Calculated properties

At the transition-state theory on HSE06-D3(BJ)//r2SCAN+rVV10 with a CCSD(T) cluster correction level, the etch step (*O)SiF3 + F(g) → *O• + SiF4(g) (F• breaking the last Si-O back bond, from the Si side; once the site has reacted with 1 HF) on amorphous SiO2 surface with an F coverage of 4.1 nm⁻² (starting geometry around one Si atom: Si-F bonds of 1.56, 1.56 and 1.57 Å, Si-O bond of 1.60 Å, in a cell of 1.45 nm²) (remark: this method missed its lab check on barriers; one patch of a glass that a learned potential made; one site of one small amorphous model; semilocal DFT tends to lower or remove radicals' barriers; the surface is metastable, as it has a lower form) shows a log10 of the rate of crossing the barrier in s⁻¹ (from the gas at 1 Torr, per free site, 25 °C) of -0.4, a log10 of the rate of crossing the barrier in s⁻¹ (from the gas at 1 Torr, per free site, 250 °C) of 1.6 and a log10 of the rate of crossing the barrier in s⁻¹ (from the gas at 1 Torr, per free site, 600 °C) of 2.7.

According to transition-state theory on r2SCAN+rVV10, the reaction O-H* + TiCl4 → O-TiCl3* + HCl (first ligand exchange) on Ge(100)-2×1 covered by OH and H (one each per dimer), same-side OH arrangement along the dimer row (1.28 nm² simulation cell) (remark: this method missed its lab check on barriers) has a log10 of the rate of crossing the barrier in s⁻¹ (from the gas at 1 Torr, per free site, 400 °C) of 4.4, a log10 of the rate constant of crossing the barrier in s⁻¹ (from the adsorbed state, 100 °C) of 4.3, a log10 of the rate constant of crossing the barrier in s⁻¹ (from the adsorbed state, 200 °C) of 6.0, a log10 of the rate constant of crossing the barrier in s⁻¹ (from the adsorbed state, 300 °C) of 7.2 and a log10 of the rate constant of crossing the barrier in s⁻¹ (from the adsorbed state, 400 °C) of 8.0.